Calculated properties

According to PET-MAD-S 1.6 (machine-learned potential), a neutral Se-on-S antisite in PdSeS [P21/c] (24-atom cell, from the pure elements) (remark: doubtful: it relaxed to a cell whose proportions differ from the given one's by over 8%) has a defect formation energy of 0.06 eV.
At the PET-OMAD-S (machine-learned potential) level, monoclinic Al2In2ScYN6 [C2] shows a highest zone-centre vibration of the computed cell of 663.2 cm⁻¹.